First-principles data

1. amorphous InGaZnO4 (cooled at 3 K/ps), O atom (bonded to 2 In and 2 Zn; 3.13 Å from the defect) at an O vacancy holding one H (charge +1; as H on metal; the missing O was bonded to 2 In, 1 Ga and 1 Zn; nearest metals Ga at 1.6 Å, Zn at 2.0 Å, In at 2.2 Å, In at 2.6 Å and Zn at 3.3 Å): LAK on r²SCAN geometries (remark: such values missed their lab check; a learned potential made the glass) electric quadrupole coupling constant C_Q of the O-17 nucleus -1.44 MHz